First-principles data

MgCsF₃ [Pm3̄m], initialized in the I4/mcm phase by r²SCAN -> relative energy E_rel (reference: Pm3̄m structure) 0.00 meV per atom
Si [Cmcm] by r²SCAN (remark: doubtful: it includes the strain energy of another functional's geometry) -> relative energy E_rel (reference: Pm3̄m structure) 0.20 meV per atom
Li₃N [Cmcm] by RPA@r2SCAN -> relative energy E_rel (reference: Pm3̄m structure) -2.61 meV per atom
PbHfS3 [R-3c] by RPA@r2SCAN -> relative energy E_rel (reference: Pm3̄m structure) -156.7 meV per atom